DFT results

r2SCAN predicts that YPt2Be2C (I4/mmm) has a r2SCAN square-wire resistivity ρ (w = 8 nm, T = 300 K) of 18.4 uOhm cm.